DFT results

adsorbed triethylgallium on an adsorbate-free Pd(111) surface, undissociated, 0.95 molecules/nm² | rev-vdW-DF2 (remark: at best metastable, as a reacted form is lower in r2SCAN+rVV10) | shortest interfacial Ga-Pd bond, adsorbate Ga to substrate Pd 2.68 angstrom